Relaxed structures from a DFT study of the aqueous equilibrium [Ce(H2O)8]³⁺ + C7H5O2⁻ ⇌ [Ce(C7H5O2)(H2O)7]²⁺ + H2O; ligand, in any protonation state: benzoate

They can include metastable forms and fragments. Learned potentials proposed many of the starting structures.

A dissolved species (7 C, 1 Ce, 21 H and 10 O atoms, charge +2, doublet), relaxed in B3LYP-D4 in a continuum of water:
39
pbc="F F F"
Ce 0.939 1.3 0.999
O -0.372 -0.489 -0.086
C -1.417 -0.486 -0.814
C -1.81 -1.773 -1.477
C -1.028 -2.928 -1.308
C -1.389 -4.122 -1.934
C -2.537 -4.174 -2.735
C -3.322 -3.027 -2.907
C -2.96 -1.833 -2.281
O -2.122 0.548 -0.998
H -0.134 -2.884 -0.683
H -0.775 -5.016 -1.798
H -2.819 -5.109 -3.225
H -4.218 -3.065 -3.531
H -3.569 -0.937 -2.414
O 2.452 0.633 -1.024
O 3.113 1.323 2.438
O -0.098 2.449 -1.094
O 2.465 3.331 0.334
O 1.841 -1.175 1.401
O 0.603 3.318 2.633
O -1.622 1.821 1.4
O 0.123 0.307 3.26
H 3.401 0.585 -0.826
H 2.224 -0.244 -1.373
H 3.764 1.994 2.179
H 3.61 0.493 2.505
H -0.892 1.891 -1.262
H 0.446 2.387 -1.895
H 1.954 4.064 -0.045
H 3.118 3.104 -0.346
H 2.733 -1.347 1.062
H 1.241 -1.65 0.8
H 0 3.117 3.367
H 1.422 3.622 3.056
H -2.009 1.465 0.565
H -1.83 2.768 1.401
H -0.844 0.378 3.32
H 0.318 -0.641 3.338

A dissolved species (7 C, 1 Ce, 21 H and 10 O atoms, charge +2, doublet), relaxed in B3LYP-D4 in a continuum of water:
39
pbc="F F F"
Ce 0.924 1.292 1
O -0.387 -0.494 -0.093
C -1.44 -0.488 -0.81
C -1.839 -1.77 -1.478
C -1.048 -2.922 -1.333
C -1.417 -4.113 -1.962
C -2.58 -4.163 -2.74
C -3.373 -3.02 -2.887
C -3.004 -1.828 -2.26
O -2.147 0.547 -0.979
H -0.142 -2.878 -0.727
H -0.796 -5.005 -1.847
H -2.868 -5.096 -3.232
H -4.282 -3.057 -3.493
H -3.619 -0.934 -2.373
O 2.379 0.631 -1.065
O 3.107 1.303 2.423
O -0.148 2.467 -1.061
O 2.386 3.351 0.306
O 1.853 -1.173 1.37
O 0.608 3.268 2.679
O -1.645 1.766 1.447
O 0.121 0.291 3.264
H 3.337 0.724 -0.948
H 2.246 -0.29 -1.343
H 3.72 0.561 2.301
H 3.66 2.1 2.409
H -0.945 1.906 -1.214
H 0.382 2.395 -1.87
H 2.16 3.727 -0.559
H 3.343 3.191 0.27
H 2.745 -1.33 1.023
H 1.256 -1.652 0.769
H 0.48 3.004 3.603
H 1.368 3.873 2.687
H -2.038 1.428 0.608
H -1.858 2.712 1.474
H -0.85 0.323 3.29
H 0.352 -0.647 3.352

A dissolved species (7 C, 1 Ce, 17 H and 8 O atoms, charge +2, doublet), relaxed in B3LYP-D4 in a continuum of water:
33
pbc="F F F"
Ce 0.2 -2.049 0.063
O 0.703 0.254 -0.146
C 0.777 1.263 0.644
C 0.429 2.607 0.075
C -0.016 2.726 -1.252
C -0.359 3.976 -1.771
C -0.256 5.119 -0.97
C 0.19 5.009 0.353
C 0.529 3.759 0.874
O 1.115 1.164 1.849
H -0.095 1.833 -1.874
H -0.707 4.06 -2.803
H -0.525 6.098 -1.376
H 0.271 5.9 0.98
H 0.875 3.669 1.905
O -1.846 -0.876 1.103
O 2.026 -3.812 0.443
O -1.11 -3.803 1.398
O 1.427 -2.277 -2.168
O -1.662 -2.269 -1.685
O 1.163 -1.451 2.323
H -2.585 -2.29 -1.387
H 1.189 -0.449 2.291
H -2.073 -3.705 1.472
H 1.766 -3.145 -2.442
H -2.707 -1.316 1.032
H 1.991 -4.624 -0.088
H 0.645 -1.69 3.108
H 1.004 -1.9 -2.956
H -0.959 -4.739 1.191
H -1.995 0.036 0.805
H -1.583 -2.973 -2.348
H 2.178 -4.104 1.356

A dissolved species (7 C, 1 Ce, 19 H and 9 O atoms, charge +2, doublet), relaxed in B3LYP-D4 in a continuum of water:
36
pbc="F F F"
Ce -1.097 1.264 0.331
O 0.907 0.051 -0.712
C 0.686 -1.031 -0.084
C 1.539 -2.229 -0.343
C 2.576 -2.163 -1.288
C 3.368 -3.284 -1.541
C 3.131 -4.478 -0.85
C 2.1 -4.549 0.094
C 1.306 -3.429 0.348
O -0.269 -1.093 0.755
H 2.755 -1.23 -1.825
H 4.172 -3.227 -2.279
H 3.751 -5.356 -1.049
H 1.915 -5.482 0.633
H 0.5 -3.481 1.082
O -1.51 1.006 2.89
O -3.382 0.142 0.816
O -2.952 2.6 -0.962
O 1.099 1.834 1.624
O 0.086 2.816 -1.378
O -1.38 3.664 1.35
O -1.797 0.036 -1.882
H -3.409 3.246 -0.401
H -3.334 -0.598 1.442
H -2.264 1.495 3.257
H -1.052 -0.14 -2.478
H 1.233 2.774 1.825
H 0.998 2.54 -1.565
H -1.227 4.408 0.747
H -0.859 3.867 2.143
H -2.597 3.118 -1.703
H 0.147 3.752 -1.13
H -2.448 0.515 -2.417
H 1.875 1.569 1.105
H -0.743 1.289 3.414
H -3.825 -0.217 0.031

A dissolved species (7 C, 1 Ce, 17 H and 8 O atoms, charge +2, doublet), relaxed in B3LYP-D4 in a continuum of water:
33
pbc="F F F"
Ce 1.419 0.545 1.095
O -1.033 0.401 0.509
C -0.841 -0.129 -0.632
C -2.003 -0.463 -1.507
C -3.314 -0.243 -1.055
C -4.401 -0.558 -1.873
C -4.184 -1.092 -3.149
C -2.879 -1.311 -3.606
C -1.792 -1 -2.788
O 0.344 -0.375 -1.022
H -3.477 0.174 -0.06
H -5.419 -0.388 -1.515
H -5.035 -1.338 -3.789
H -2.71 -1.727 -4.602
H -0.773 -1.17 -3.138
O 3.243 -0.377 2.697
O 3.349 -0.194 -0.397
O 0.165 1.042 3.279
O 2.589 2.608 2.142
O 0.74 -1.859 1.762
O 1.187 2.553 -0.489
H 3.109 -0.652 -1.219
H 1.935 3.165 -0.576
H 0.291 -2.383 1.079
H 0.692 1.215 4.076
H 3.051 3.211 1.538
H 3.028 -0.348 3.643
H -0.502 0.389 3.546
H 4.075 -0.711 -0.01
H 0.924 2.332 -1.397
H 3.533 -1.288 2.53
H 1.454 -2.425 2.095
H 3.234 2.398 2.835

A dissolved species (7 C, 1 Ce, 15 H and 7 O atoms, charge +2, doublet), relaxed in B3LYP-D4 in a continuum of water:
30
pbc="F F F"
Ce 1.574 -0.578 -0.88
O 0.262 1.068 0.487
C -0.806 0.377 0.444
C -2.028 0.835 1.163
C -2.038 2.078 1.817
C -3.183 2.505 2.492
C -4.322 1.691 2.523
C -4.316 0.45 1.875
C -3.175 0.024 1.194
O -0.823 -0.714 -0.216
H -1.147 2.708 1.791
H -3.188 3.474 2.996
H -5.217 2.025 3.054
H -5.204 -0.186 1.901
H -3.165 -0.942 0.687
O 1.501 0.53 -3.149
O 2.421 -1.979 1.043
O 3.689 -1.606 -1.953
O 0.674 -2.512 -2.255
O 3.315 1.131 -0.216
H 3.781 -1.545 -2.917
H -0.278 -2.559 -2.442
H 1.242 -0.013 -3.911
H 3.268 -1.731 1.451
H 4.263 0.925 -0.205
H 3.161 1.728 0.534
H 3.921 -2.522 -1.729
H 1.119 -2.788 -3.072
H 2.248 1.071 -3.452
H 2.449 -2.945 0.948

A dissolved species (7 C, 1 Ce, 19 H and 9 O atoms, charge +2, doublet), relaxed in B3LYP-D4 in a continuum of water:
36
pbc="F F F"
Ce -0.755 -1.248 0.806
O -0.617 0.702 -0.861
C 0.604 0.939 -0.61
C 1.32 2.033 -1.334
C 0.65 2.793 -2.306
C 1.318 3.814 -2.984
C 2.661 4.084 -2.694
C 3.335 3.329 -1.726
C 2.668 2.308 -1.048
O 1.221 0.244 0.26
H -0.397 2.579 -2.528
H 0.792 4.402 -3.74
H 3.184 4.883 -3.225
H 4.383 3.539 -1.5
H 3.189 1.717 -0.293
O -2.998 -1.072 -0.5
O 0.276 -1.262 3.172
O -2.739 -1.632 2.505
O 1.43 -2.679 0.764
O -1.392 -3.764 0.991
O -0.372 -2.249 -1.576
O -1.366 0.985 2.004
H -1.851 1.627 1.462
H -3.775 -0.914 0.06
H 0.864 -2.006 3.379
H -1.583 -4.097 1.883
H -3.307 -2.392 2.299
H -1.153 -2.197 -2.15
H 1.551 -3.307 1.493
H 2.221 -2.117 0.774
H -1.841 0.949 2.849
H -2.991 -0.342 -1.14
H -0.098 -3.179 -1.602
H -3.345 -0.878 2.578
H -0.74 -4.381 0.623
H -0.347 -1.211 3.914

A dissolved species (7 C, 1 Ce, 21 H and 10 O atoms, charge +2, doublet), relaxed in B3LYP-D4 in a continuum of water:
39
pbc="F F F"
Ce 0.292 -1.652 -0.874
O -0.207 0.538 0.256
C 0.483 1.28 1.024
C -0.15 2.543 1.534
C -1.464 2.877 1.166
C -2.051 4.051 1.642
C -1.331 4.901 2.49
C -0.021 4.574 2.86
C 0.567 3.4 2.384
O 1.668 0.998 1.37
H -2.021 2.212 0.505
H -3.074 4.304 1.352
H -1.791 5.82 2.862
H 0.543 5.236 3.521
H 1.587 3.142 2.671
O -1.203 -3.159 -2.417
O 2.247 -3.346 -1.216
O -1.056 0.059 -2.331
O 1.339 -1.731 1.486
O -0.163 -3.966 0.28
O 1.154 -1.575 -3.345
O -2.054 -1.599 0.218
O 2.496 -0.257 -0.941
H 2.547 0.368 -1.68
H 3.139 -2.964 -1.213
H -1.298 0.741 -1.681
H 0.967 -0.723 -3.77
H -1.144 -2.909 -3.353
H -2.377 -0.688 0.305
H 1.628 -0.797 1.62
H -0.777 -4.522 -0.226
H -2.774 -2.093 -0.203
H 2.137 -2.275 1.574
H -0.559 -3.892 1.163
H 2.108 -1.713 -3.456
H 2.402 0.297 -0.129
H 2.256 -4.031 -0.529
H -1.895 -0.257 -2.702
H -2.152 -3.194 -2.22

A dissolved species (7 C, 1 Ce, 19 H and 9 O atoms, charge +2, doublet), relaxed in B3LYP-D4 in a continuum of water:
36
pbc="F F F"
Ce 0.808 -1.509 -0.421
O -1.109 -0.022 0.387
C -0.437 1.051 0.289
C -1.067 2.359 0.641
C -2.405 2.403 1.068
C -2.997 3.624 1.396
C -2.257 4.809 1.3
C -0.924 4.77 0.875
C -0.33 3.55 0.547
O 0.77 1.01 -0.11
H -2.977 1.477 1.141
H -4.038 3.653 1.728
H -2.721 5.764 1.557
H -0.346 5.695 0.8
H 0.709 3.515 0.215
O 3.236 -1.223 0.489
O 0.775 -1.415 2.196
O 1.666 -3.822 0.511
O -1.268 -2.973 0.048
O 1.034 -3.303 -2.294
O 2.377 -0.537 -2.26
O -0.729 -0.913 -2.454
H 1.136 -4.201 -1.938
H -2.078 -2.444 0.13
H 3.272 -0.919 1.41
H 2.297 -0.953 -3.133
H -0.095 -1.172 2.551
H 1.024 -4.309 1.052
H -1.394 -0.245 -2.224
H -0.247 -0.544 -3.211
H -1.472 -3.654 -0.613
H 2.255 0.413 -2.416
H 3.76 -0.581 -0.015
H 2.458 -3.743 1.066
H 1.003 -2.254 2.627
H 0.31 -3.357 -2.937

A dissolved species (7 C, 1 Ce, 17 H and 8 O atoms, charge +2, doublet), relaxed in B3LYP-D4 in a continuum of water:
33
pbc="F F F"
Ce -0.697 -0.011 1.702
O 0.801 0.879 -0.125
C 0.56 -0.083 -0.923
C 1.129 -0.073 -2.303
C 0.86 -1.132 -3.185
C 1.385 -1.117 -4.479
C 2.181 -0.045 -4.899
C 2.452 1.013 -4.023
C 1.929 1 -2.729
O -0.179 -1.048 -0.545
H 0.238 -1.965 -2.853
H 1.172 -1.943 -5.162
H 2.59 -0.033 -5.912
H 3.073 1.85 -4.351
H 2.136 1.822 -2.043
O -1.792 -0.05 4.019
O -2.521 1.013 0.197
O 1.488 0.601 2.939
O 0.367 -2.138 2.657
O -2.43 -1.907 1.43
O -0.963 2.479 2.303
H -2.168 -0.88 4.353
H -2.433 0.64 4.252
H -3.152 1.624 0.61
H -3.064 0.37 -0.287
H 1.438 0.676 3.906
H 1.924 1.415 2.641
H -0.226 -2.868 2.897
H 1.003 -2.063 3.386
H -3.351 -1.659 1.607
H -2.437 -2.305 0.545
H -1.079 3.085 1.553
H -0.232 2.852 2.822

A dissolved species (7 C, 1 Ce, 15 H and 7 O atoms, charge +2, doublet), relaxed in B3LYP-D4 in a continuum of water:
30
pbc="F F F"
Ce 1.636 -0.992 -0.234
O 0.224 1.044 -0.528
C -0.8 0.526 0.026
C -2.072 1.295 0.131
C -2.145 2.612 -0.352
C -3.341 3.325 -0.259
C -4.47 2.728 0.315
C -4.401 1.416 0.799
C -3.206 0.701 0.709
O -0.731 -0.661 0.484
H -1.263 3.072 -0.801
H -3.395 4.349 -0.636
H -5.406 3.288 0.386
H -5.282 0.95 1.247
H -3.147 -0.322 1.083
O 3.178 0.625 -1.423
O 1.062 -2.998 1.245
O 2.687 -0.027 1.858
O 1.183 -2.255 -2.387
O 3.808 -2.399 -0.275
H 3.464 0.55 1.771
H 4.263 -2.556 0.568
H 4.14 0.531 -1.329
H 0.122 -3.21 1.359
H 1.886 -2.286 -3.058
H 2.879 -0.617 2.604
H 2.997 1.576 -1.345
H 0.839 -3.161 -2.327
H 3.784 -3.262 -0.72
H 1.507 -3.846 1.087

A dissolved species (7 C, 1 Ce, 19 H and 9 O atoms, charge +2, doublet), relaxed in B3LYP-D4 in a continuum of water:
36
pbc="F F F"
Ce -0.35 -1.812 -0.632
O -0.031 0.133 0.706
C 0.934 0.817 1.193
C 0.71 2.293 1.354
C -0.467 2.886 0.868
C -0.674 4.26 1.006
C 0.292 5.053 1.638
C 1.467 4.468 2.126
C 1.676 3.095 1.983
O 2.034 0.31 1.529
H -1.218 2.265 0.377
H -1.59 4.714 0.622
H 0.129 6.128 1.749
H 2.221 5.085 2.62
H 2.592 2.637 2.361
O 0.426 -4.202 -1.295
O -1.951 -2.761 -2.448
O 1.86 -2.199 0.629
O -2.75 -1.139 0.113
O 1.461 -1.443 -2.422
O -1.046 -3.323 1.326
O -0.988 0.207 -2.169
H 2.628 -2.433 0.087
H 2.379 -1.607 -2.151
H -2.852 -0.185 0.262
H -1.668 -2.927 1.957
H -2.376 -2.145 -3.065
H 0.785 -4.74 -0.571
H -1.085 1.023 -1.651
H 1.108 -4.22 -1.984
H 2.055 -1.297 1.018
H -3.452 -1.376 -0.513
H -1.808 0.134 -2.683
H -0.32 -3.676 1.865
H -1.588 -3.472 -3
H 1.457 -0.551 -2.805

A dissolved species (7 C, 1 Ce, 17 H and 8 O atoms, charge +2, doublet), relaxed in B3LYP-D4 in a continuum of water:
33
pbc="F F F"
Ce 1.426 0.544 1.079
O -1.023 0.382 0.502
C -0.834 -0.127 -0.649
C -2 -0.467 -1.516
C -3.309 -0.252 -1.053
C -4.4 -0.574 -1.862
C -4.191 -1.111 -3.138
C -2.888 -1.326 -3.604
C -1.796 -1.006 -2.796
O 0.351 -0.35 -1.053
H -3.466 0.166 -0.058
H -5.417 -0.407 -1.498
H -5.046 -1.363 -3.771
H -2.725 -1.745 -4.6
H -0.779 -1.172 -3.154
O 3.256 -0.362 2.68
O 3.348 -0.214 -0.417
O 0.171 1.048 3.263
O 2.573 2.615 2.136
O 0.756 -1.865 1.744
O 1.22 2.553 -0.505
H 3.103 -0.671 -1.238
H 1.921 3.224 -0.512
H 0.16 -2.321 1.128
H 0.703 1.185 4.064
H 3.226 3.068 1.579
H 3.169 -0.097 3.61
H -0.518 0.413 3.516
H 4.069 -0.736 -0.03
H 1.052 2.34 -1.437
H 3.385 -1.324 2.702
H 1.476 -2.494 1.914
H 3.029 2.447 2.976

A dissolved species (7 C, 1 Ce, 17 H and 8 O atoms, charge +2, doublet), relaxed in B3LYP-D4 in a continuum of water:
33
pbc="F F F"
Ce 1.405 0.52 1.12
O -1.041 0.383 0.521
C -0.845 -0.154 -0.617
C -2.003 -0.469 -1.504
C -3.314 -0.203 -1.076
C -4.396 -0.498 -1.906
C -4.176 -1.058 -3.17
C -2.872 -1.324 -3.603
C -1.788 -1.032 -2.773
O 0.34 -0.42 -0.992
H -3.48 0.234 -0.09
H -5.415 -0.291 -1.568
H -5.024 -1.288 -3.821
H -2.7 -1.76 -4.59
H -0.769 -1.237 -3.104
O 3.239 -0.385 2.713
O 3.36 -0.155 -0.38
O 0.16 1.016 3.311
O 2.6 2.567 2.168
O 0.731 -1.88 1.796
O 1.165 2.533 -0.464
H 3.124 -0.588 -1.216
H 1.955 3.074 -0.619
H 0.297 -2.413 1.11
H 0.701 1.295 4.067
H 2.692 3.378 1.643
H 2.968 -0.556 3.629
H -0.423 0.318 3.651
H 4.071 -0.693 0.003
H 0.819 2.321 -1.346
H 3.69 -1.195 2.425
H 1.45 -2.435 2.138
H 3.481 2.398 2.54

A dissolved species with 12 outer waters (7 C, 1 Ce, 45 H and 22 O atoms, charge +2, doublet), relaxed in B3LYP-D4 in a continuum of water:
75
pbc="F F F"
Ce -0.511 0.176 -0.024
O -1.823 -1.528 -1.198
C -1.921 -2.004 -2.377
C -2.347 -3.442 -2.503
C -2.545 -4.228 -1.355
C -2.931 -5.565 -1.472
C -3.126 -6.129 -2.738
C -2.932 -5.352 -3.887
C -2.543 -4.016 -3.77
O -1.68 -1.34 -3.419
H -2.395 -3.784 -0.37
H -3.081 -6.169 -0.574
H -3.43 -7.175 -2.83
H -3.084 -5.79 -4.876
H -2.39 -3.409 -4.664
O 1.428 -0.438 -1.641
O 1.667 0.102 1.479
O -1.172 1.069 -2.406
O 0.68 2.397 -0.517
O 0.307 -2.329 0.474
O -0.711 1.907 2.024
O -2.835 1.349 -0.267
O -2.025 -0.878 1.803
H 1.966 0.233 -2.122
H 2.075 -0.998 -1.181
H 2.3 -0.552 1.102
H 2.122 0.977 1.459
H -1.306 0.239 -2.939
H -0.528 1.65 -2.862
H 0.815 2.556 -1.482
H 1.549 2.491 -0.061
H 1.253 -2.43 0.239
H -0.195 -2.869 -0.157
H -0.887 1.438 2.877
H 0.112 2.405 2.157
H -2.72 1.583 -1.206
H -2.917 2.204 0.215
H -1.837 -0.555 2.716
H -1.924 -1.841 1.839
O -2.649 3.651 1.234
H -3.3 3.931 1.894
H -1.987 3.097 1.714
O 1.346 4.7 2.325
H 0.684 4.846 1.606
H 0.823 4.52 3.121
O 3.077 -2.024 0.39
H 3.239 -2.693 1.111
H 3.863 -2.048 -0.177
O 2.713 2.616 1.265
H 2.293 3.382 1.738
H 3.651 2.832 1.157
O 0.271 5.532 -2.537
H 0.01 5.411 -1.595
H 0.994 6.177 -2.518
O 0.737 2.897 -3.21
H 0.715 3.876 -3.092
H 1.662 2.607 -3.343
O 3.224 -3.857 2.364
H 2.307 -3.715 2.715
H 3.815 -3.635 3.1
O 1.248 -0.723 4.044
H 2.004 -0.528 4.619
H 1.479 -0.37 3.147
O 0.643 -3.273 3.103
H 0.83 -2.421 3.558
H 0.389 -2.996 2.195
O 3.042 1.377 -3.033
H 3.76 1.724 -2.479
H 3.489 0.972 -3.793
O -0.35 4.846 0.118
H -0.036 3.934 -0.104
H -1.261 4.696 0.446
O -1.228 0.296 4.131
H -1.652 0.478 4.983
H -0.326 -0.072 4.317

A dissolved species with 12 outer waters (7 C, 1 Ce, 45 H and 22 O atoms, charge +2, doublet), relaxed in B3LYP-D4 in a continuum of water:
75
pbc="F F F"
Ce -0.199 1.035 -0.03
O -1.543 -0.666 -1.358
C -2.72 -0.652 -1.852
C -3.264 -1.942 -2.394
C -2.643 -3.163 -2.081
C -3.157 -4.362 -2.578
C -4.291 -4.351 -3.399
C -4.914 -3.138 -3.715
C -4.407 -1.939 -3.21
O -3.435 0.386 -1.898
H -1.763 -3.172 -1.436
H -2.673 -5.308 -2.325
H -4.691 -5.29 -3.791
H -5.798 -3.127 -4.357
H -4.891 -0.992 -3.452
O 1.356 0.765 -2.163
O 2.101 1.175 1.169
O -1.428 2.384 -1.906
O 0.999 3.302 -0.546
O 0.958 -1.359 0.015
O -0.612 2.874 1.751
O -2.797 1.478 0.49
O -0.707 -0.2 2.231
H 2.295 0.8 -1.855
H 1.216 -0.14 -2.519
H 2.47 0.333 1.522
H 2.133 1.84 1.899
H -2.189 1.812 -2.137
H -0.886 2.488 -2.725
H 0.344 3.928 -0.888
H 1.782 3.39 -1.146
H 1.846 -1.368 0.453
H 1.071 -1.711 -0.89
H -1.206 2.726 2.52
H 0.24 3.128 2.162
H -3.207 1.166 -0.355
H -2.957 2.434 0.522
H -1.647 -0.079 2.521
H -0.567 -1.174 2.214
O 2.361 -3.332 3.133
H 1.45 -3.321 2.756
H 2.702 -4.22 2.946
O 0.351 2.503 -4
H 0.877 1.909 -3.412
H 0.842 3.339 -4.02
O 3.805 1.106 -0.993
H 3.302 1.226 -0.153
H 4.396 0.339 -0.833
O -1.949 2.422 4.184
H -2.148 3.148 4.793
H -1.145 1.976 4.535
O 1.794 2.933 3.203
H 1.42 2.29 3.852
H 2.447 3.47 3.673
O 3.218 3.519 -2.137
H 3.653 2.702 -1.805
H 3.792 4.247 -1.854
O 3.189 -1.271 1.527
H 3.063 -2.056 2.111
H 4.013 -1.383 1.008
O -0.105 -2.898 1.944
H -0.8 -3.541 1.736
H 0.211 -2.535 1.08
O -3.294 0.343 2.945
H -3.344 0.742 2.048
H -3.009 1.093 3.511
O 5.312 -1.159 -0.279
H 5.384 -1.878 -0.927
H 6.22 -1.006 0.027
O 0.382 0.985 4.477
H 0.095 0.453 3.694
H 0.638 0.349 5.161
O 0.558 -1.796 -2.674
H -0.34 -1.554 -2.346
H 0.44 -2.456 -3.371

A dissolved species with 12 outer waters (7 C, 1 Ce, 43 H and 21 O atoms, charge +2, doublet), relaxed in B3LYP-D4 in a continuum of water:
72
pbc="F F F"
Ce -0.54 -0.257 -0.352
O 1.254 -2.044 -0.777
C 0.571 -3.023 -0.334
C 1.151 -4.397 -0.322
C 2.453 -4.62 -0.799
C 2.987 -5.91 -0.8
C 2.224 -6.984 -0.326
C 0.926 -6.766 0.152
C 0.39 -5.477 0.154
O -0.609 -2.824 0.084
H 3.043 -3.78 -1.169
H 4 -6.08 -1.173
H 2.642 -7.994 -0.33
H 0.33 -7.604 0.521
H -0.621 -5.301 0.523
O -0.248 -0.763 2.189
O -2.989 -0.899 0.251
O -2.246 1.235 -1.609
O 1.681 0.751 0.554
O 0.65 0.718 -2.406
O -0.986 1.976 1.003
O -1.264 -1.538 -2.539
H -2.97 1.536 -1.039
H -3.019 -1.72 0.803
H -1.058 -0.846 2.75
H -1.029 -0.989 -3.302
H 1.881 1.633 0.147
H 1.611 0.956 -2.413
H -0.781 2.777 0.445
H -0.36 2.014 1.743
H -1.964 2.029 -2.118
H 0.196 1.437 -2.87
H -2.251 -1.611 -2.555
H 2.443 0.181 0.291
H 0.334 -0.154 2.665
H -3.339 -0.176 0.823
O -2.749 -3.14 1.805
H -1.87 -3.219 1.377
H -2.616 -2.564 2.584
O 2.319 3.211 -0.453
H 2.701 3.599 0.372
H 1.41 3.591 -0.539
O 2.124 1.771 3.088
H 1.256 1.939 3.487
H 1.932 1.346 2.218
O -2.582 -0.931 3.588
H -2.558 -0.76 4.541
H -2.997 -0.139 3.174
O 3.272 1.42 -2.263
H 3.085 2.183 -1.665
H 3.712 1.786 -3.045
O 3.686 -0.805 -0.564
H 3.676 -0.145 -1.288
H 2.949 -1.421 -0.765
O -0.282 4.041 -0.55
H -0.48 4.948 -0.215
H -0.701 3.963 -1.436
O -0.822 6.547 0.444
H -0.044 7.126 0.466
H -1.124 6.512 1.366
O -3.417 1.163 1.986
H -2.607 1.631 1.67
H -4.114 1.831 2.065
O -3.971 -1.705 -2.175
H -4.476 -1.015 -2.63
H -3.784 -1.34 -1.277
O -1.46 3.497 -2.994
H -0.859 3.417 -3.753
H -2.187 4.061 -3.304
O 3.302 4.013 1.988
H 2.916 4.826 2.347
H 2.868 3.277 2.485

A dissolved species with 12 outer waters (7 C, 1 Ce, 43 H and 21 O atoms, charge +2, doublet), relaxed in B3LYP-D4 in a continuum of water:
72
pbc="F F F"
Ce -0.686 0.047 -0.321
O 1.143 -1.279 -1.679
C 1.092 -2.281 -0.904
C 2.055 -3.407 -1.064
C 3.02 -3.369 -2.084
C 3.931 -4.417 -2.225
C 3.884 -5.508 -1.349
C 2.924 -5.55 -0.331
C 2.012 -4.504 -0.187
O 0.227 -2.31 0.029
H 3.052 -2.515 -2.762
H 4.68 -4.384 -3.019
H 4.598 -6.328 -1.46
H 2.888 -6.402 0.353
H 1.262 -4.53 0.605
O -0.727 -0.337 2.21
O -2.897 -1.067 0.513
O -2.65 1.382 -1.558
O 1.747 0.476 0.548
O 0.358 1.661 -2.117
O -0.689 2.362 0.842
O -1.72 -1.345 -2.335
H -2.878 2.315 -1.327
H -2.695 -2.022 0.681
H -1.558 -0.012 2.623
H -1.583 -0.747 -3.104
H 1.782 1.219 1.199
H 1.333 1.558 -2.157
H -0.511 3.073 0.182
H 0.037 2.414 1.513
H -2.387 1.392 -2.501
H 0.162 2.6 -1.9
H -2.688 -1.392 -2.243
H 2.338 0.709 -0.199
H -0.005 -0.213 2.867
H -3.591 -1.046 -0.186
O -3.345 0.415 2.816
H -3.376 1.348 2.512
H -3.389 -0.115 1.99
O -3.126 3.058 1.798
H -2.19 2.833 1.555
H -3.06 3.716 2.507
O -1.368 0.812 -4.016
H -0.584 1.175 -3.539
H -1.265 1.046 -4.95
O -4.465 -0.657 -1.67
H -4.054 0.238 -1.683
H -5.424 -0.53 -1.719
O -0.527 4.126 -1.246
H -0.118 5.003 -1.206
H -1.502 4.265 -1.203
O -3.226 3.952 -0.801
H -4.023 4.401 -1.12
H -3.359 3.786 0.164
O -2.016 -3.639 0.801
H -1.111 -3.337 0.558
H -1.941 -3.967 1.71
O 2.934 0.695 -1.936
H 2.535 -0.2 -2.037
H 3.809 0.669 -2.348
O 1.417 -0.1 3.933
H 1.993 -0.727 3.427
H 1.367 -0.434 4.84
O 2.817 -1.548 2.085
H 2.455 -0.9 1.433
H 2.404 -2.392 1.846
O 3.119 4.274 3.39
H 3.783 4.532 2.731
H 2.663 5.102 3.612
O 1.423 2.282 2.547
H 1.46 1.572 3.226
H 2.03 3.002 2.84
